Computed values

At the DFT-r2SCAN level, CsKNaLuF6 (#82) shows a maximum zone-centre phonon frequency ω_max of the modelled cell of 491.1 1/cm.
At the DFT-r2SCAN level, CsKAgSb (#40) shows a maximum zone-centre phonon frequency ω_max of the modelled cell of 187.9 1/cm.